Formula	Space group	Case	Functional	Remark	Result	measured
Zn2SO	P4/mmm	-	MACE-MPA-0 (machine-learned potential)	-	lowest optical phonon at the zone centre (negative if imaginary) -189.0 cm⁻¹	-
Ge₂Si₂TiW(1 1 0)	F222, No. 22	8.2 Å thick	DFT (PBEsol)	-	work function 4.29 eV	-
Na₂O₃Zn₂	P2₁/c, No. 14	neutral Zn-site vacancy (V_Zn), 28-atom simulation cell	PBEsol+D3(BJ)	-	net spin moment of the cell 1.973 μB; largest spin moment on one atom 0.325 μB	-
α-stannous sulfide(0 1 0)	-	6.0 Å thick	HSE06 hybrid DFT	-	electron affinity 4.17 eV	SnS (Pnma): electron affinity 3.65 eV (single crystal, 300 K, XPS and IPES)
InAlNSb	P3m1	(11-20) surface, 5.8 Å film	DFT (PBE)	doubtful	work function 4.61 eV	-
In2AlP2Sb	Imm2	-	PET-OMat-S (machine-learned potential)	-	elastic Debye temperature 278.6 K	-
N₅Sc₃Y₂	C2/m, No. 12	-	SevenNet-l3i5 (machine-learned potential)	-	shear modulus (Hill average) 119.2 GPa; Young's modulus (Hill average) 292.1 GPa; Poisson's ratio (Hill average) 0.225	-
ordered W₀.₂₅Mo₀.₇₅Te₂	Pmm2, No. 25	neutral Te-site vacancy (V_Te) (site 3 of 4), 24-atom simulation cell, with respect to the elemental phases	rev-vdW-DF2	-	formation energy 2.89 eV	-